Simulation summary

With r2SCAN, we obtain for monoclinic MnIn2Cr2S6 in C2/m, No. 12 an electrons per atom (filled shells, Mn 3d) of 5.3, a band centre from the Fermi level (filled shells, Mn 3d) of -3.67 eV, an electrons per atom (filled shells, In 5s) of 1.2, a band centre from the Fermi level (filled shells, In 5s) of -5.28 eV, an electrons per atom (filled shells, In 5p) of 1.4 and an electrons per atom (filled shells, Cr 3d) of 4.7. Calculations on Zr5RhSb3 in P63/mcm with r2SCAN yield an electrons per atom (filled shells, Zr 4d) of 3.2, a band centre from the Fermi level (filled shells, Zr 4d) of -2.16 eV, an electrons per atom (filled shells, Rh 4d) of 8.3, a band centre from the Fermi level (filled shells, Rh 4d) of -2.82 eV, an electrons per atom (filled shells, Sb 5s) of 1.5 and a band centre from the Fermi level (filled shells, Sb 5s) of -10.29 eV. With r2SCAN, we obtain for orthorhombic Zr6WIr5 in Immm, No. 71 an electrons per atom (filled shells, Zr 4d) of 3.0, a band centre from the Fermi level (filled shells, Zr 4d) of -3.23 eV, an electrons per atom (filled shells, W 5d) of 5.2, a band centre from the Fermi level (filled shells, W 5d) of -1.92 eV, an electrons per atom (filled shells, Ir 5d) of 8.0 and a band centre from the Fermi level (filled shells, Ir 5d) of -3.49 eV. Calculations on monoclinic Cr2Se9 in C2/c, No. 15 with r2SCAN+rVV10 yield an electrons per atom (filled shells, Cr 3d) of 4.9, a band centre from the valence band top (filled shells, Cr 3d) of -2.47 eV, an electrons per atom (filled shells, Se 4p) of 4.2 and a band centre from the valence band top (filled shells, Se 4p) of -3.41 eV. Calculations on monoclinic C4H5ErN2O7S in P21/c, No. 14 with r2SCAN+rVV10 yield an electrons per atom (filled shells, N 2p) of 3.6, a band centre from the valence band top (filled shells, N 2p) of -5.24 eV, an electrons per atom (filled shells, H 1s) of 0.5, a band centre from the valence band top (filled shells, H 1s) of -7.44 eV, an electrons per atom (filled shells, S 3p) of 1.2 and a band centre from the valence band top (filled shells, S 3p) of -7.05 eV. Calculations on monoclinic Cs2CrNp2S6 in C2/m, No. 12 with r2SCAN+rVV10 yield an electrons per atom (filled shells, Cs 5p) of 6.0, an electrons per atom (filled shells, Cr 3d) of 4.6, an electrons per atom (filled shells, Np 6d) of 2.1, an electrons per atom (filled shells, Np 5f) of 4.0 and an electrons per atom (filled shells, S 3p) of 4.7. With r2SCAN, we obtain for monoclinic Hf2TiNi2Pd2As4 in Pm, No. 6 an electrons per atom (filled shells, Pd 4d) of 9.2, a band centre from the Fermi level (filled shells, Pd 4d) of -3.84 eV, an electrons per atom (filled shells, As 4s) of 1.5, a band centre from the Fermi level (filled shells, As 4s) of -12.33 eV, an electrons per atom (filled shells, As 4p) of 3.8 and a band centre from the Fermi level (filled shells, As 4p) of -4.44 eV. Calculations on G-phase Zr6Co16Ge7 with r2SCAN yield an electrons per atom (filled shells, Zr 4d) of 3.1, a band centre from the Fermi level (filled shells, Zr 4d) of -2.31 eV, an electrons per atom (filled shells, Co 3d) of 7.9, a band centre from the Fermi level (filled shells, Co 3d) of -2.17 eV, an electrons per atom (filled shells, Ge 4s) of 1.3 and a band centre from the Fermi level (filled shells, Ge 4s) of -10.07 eV. Calculations on trigonal Cs3In2F9 in P-3m1, No. 164 with r2SCAN yield an electrons per atom (filled shells, F 2p) of 5.7 and a band centre from the valence band top (filled shells, F 2p) of -1.13 eV. With r2SCAN, we obtain for orthorhombic Ce2CuSbS5 in Ima2, No. 46 an electrons per atom (filled shells, Ce 5d) of 1.7, an electrons per atom (filled shells, Ce 4f) of 1.2, a band centre from the valence band top (filled shells, Ce 4f) of -0.55 eV, an electrons per atom (filled shells, Cu 3d) of 9.7, a band centre from the valence band top (filled shells, Cu 3d) of -2.64 eV and an electrons per atom (filled shells, Sb 5s) of 1.7. With r2SCAN, we obtain for Ba2Zn2(PO4)2(TeO3) in P21/c an electrons per atom (filled shells, Ba 5p) of 5.9, a band centre from the valence band top (filled shells, Ba 5p) of -10.35 eV, an electrons per atom (filled shells, Zn 3d) of 9.9, a band centre from the valence band top (filled shells, Zn 3d) of -4.30 eV, an electrons per atom (filled shells, P 3p) of 1.0 and a band centre from the valence band top (filled shells, P 3p) of -4.96 eV. Calculations on orthorhombic Ra2MgAs2 in Ibam, No. 72 with r2SCAN+rVV10 yield an electrons per atom (filled shells, As 4s) of 1.8, a band centre from the valence band top (filled shells, As 4s) of -9.36 eV, an electrons per atom (filled shells, As 4p) of 5.0 and a band centre from the valence band top (filled shells, As 4p) of -1.39 eV. With r2SCAN, we obtain for tetragonal Pd12PtIn3 in P4/mmm, No. 123 an electrons per atom (filled shells, Pd 4d) of 9.3, a band centre from the Fermi level (filled shells, Pd 4d) of -2.51 eV, an electrons per atom (filled shells, Pt 5d) of 9.0, a band centre from the Fermi level (filled shells, Pt 5d) of -2.69 eV, an electrons per atom (filled shells, In 5s) of 1.1 and a band centre from the Fermi level (filled shells, In 5s) of -6.11 eV. Calculations on cubic Ni20Sn3B6 in Fm-3m, No. 225 with r2SCAN yield an electrons per atom (filled shells, B 2p) of 2.8 and a band centre from the Fermi level (filled shells, B 2p) of -4.72 eV. With r2SCAN, we obtain for tetragonal BaAgZnGa2 in I-4m2, No. 119 an electrons per atom (filled shells, Ba 5p) of 6.0, a band centre from the Fermi level (filled shells, Ba 5p) of -13.45 eV, an electrons per atom (filled shells, Ag 4d) of 9.8, a band centre from the Fermi level (filled shells, Ag 4d) of -5.09 eV, an electrons per atom (filled shells, Zn 3d) of 10 and a band centre from the Fermi level (filled shells, Zn 3d) of -7.30 eV. Calculations on rhombohedral PtO2 in R-3m, No. 166 with r2SCAN+rVV10 yield an electrons per atom (filled shells, Pt 5d) of 7.6, a band centre from the valence band top (filled shells, Pt 5d) of -3.77 eV, an electrons per atom (filled shells, O 2p) of 4.8 and a band centre from the valence band top (filled shells, O 2p) of -4.33 eV. With r2SCAN+rVV10, we obtain for triclinic C22H26Cd2N8O18 in P-1, No. 2 an electrons per atom (filled shells, Cd 4d) of 10, a band centre from the valence band top (filled shells, Cd 4d) of -5.72 eV, an electrons per atom (filled shells, C 2p) of 2.5, a band centre from the valence band top (filled shells, C 2p) of -4.89 eV, an electrons per atom (filled shells, O 2p) of 4.8 and a band centre from the valence band top (filled shells, O 2p) of -3.04 eV. Calculations on Cs3HICl in P21/m with r2SCAN+rVV10 yield an electrons per atom (filled shells, Cs 5p) of 6.0, a band centre from the valence band top (filled shells, Cs 5p) of -8.40 eV, an electrons per atom (filled shells, H 1s) of 1.7, a band centre from the valence band top (filled shells, H 1s) of -0.16 eV, an electrons per atom (filled shells, I 5p) of 5.7 and a band centre from the valence band top (filled shells, I 5p) of -2.00 eV. Calculations on tetragonal Ag2Au9Zn in P4/mmm, No. 123 with r2SCAN yield an electrons per atom (filled shells, Ag 4d) of 9.9, a band centre from the Fermi level (filled shells, Ag 4d) of -4.58 eV, an electrons per atom (filled shells, Au 5d) of 9.8, a band centre from the Fermi level (filled shells, Au 5d) of -4.50 eV, an electrons per atom (filled shells, Zn 3d) of 10 and a band centre from the Fermi level (filled shells, Zn 3d) of -7.84 eV. With r2SCAN+rVV10, we obtain for Ba2AuBi2 in C2/m an electrons per atom (filled shells, Ba 5p) of 6.0, a band centre from the Fermi level (filled shells, Ba 5p) of -14.11 eV, an electrons per atom (filled shells, Au 5d) of 9.8, a band centre from the Fermi level (filled shells, Au 5d) of -4.74 eV, an electrons per atom (filled shells, Bi 6s) of 1.8 and a band centre from the Fermi level (filled shells, Bi 6s) of -10.77 eV. With r2SCAN, we obtain for rhombohedral Pd2AuGe4 in R-3m, No. 166 an electrons per atom (filled shells, Ge 4p) of 2.6 and a band centre from the Fermi level (filled shells, Ge 4p) of -3.74 eV. With r2SCAN+rVV10, we obtain for monoclinic Cu3InTiTe4 in P21/m, No. 11 an electrons per atom (filled shells, Cu 3d) of 9.8, a band centre from the valence band top (filled shells, Cu 3d) of -2.76 eV, an electrons per atom (filled shells, In 5s) of 1.9, a band centre from the valence band top (filled shells, In 5s) of -4.08 eV, an electrons per atom (filled shells, In 5p) of 1.0 and an electrons per atom (filled shells, Ti 3d) of 2.9. With r2SCAN, we obtain for monoclinic Sc5CSe5 in C2/m, No. 12 an electrons per atom (filled shells, Sc 3d) of 1.7, an electrons per atom (filled shells, C 2p) of 3.5, a band centre from the Fermi level (filled shells, C 2p) of -2.46 eV, an electrons per atom (filled shells, Se 4p) of 4.7 and a band centre from the Fermi level (filled shells, Se 4p) of -3.96 eV. Calculations on trigonal BiNi2Te3 in P-3m1, No. 164 with r2SCAN+rVV10 yield an electrons per atom (filled shells, Bi 6s) of 1.9, a band centre from the Fermi level (filled shells, Bi 6s) of -11.05 eV, an electrons per atom (filled shells, Bi 6p) of 3.1, a band centre from the Fermi level (filled shells, Bi 6p) of -3.13 eV, an electrons per atom (filled shells, Ni 3d) of 8.9 and a band centre from the Fermi level (filled shells, Ni 3d) of -2.43 eV.